Computed values

Q: What does r2SCAN+rVV10 with HSE06 band edges give for TiCoSb (110) (F-43m) on TiO2 (110) (P4_2/mnm)?
A: The valence band discontinuity ΔE_v (positive if higher in TiCoSb) is 2.29 eV and the conduction band discontinuity ΔE_c (positive if higher in TiCoSb) is 0.314 eV.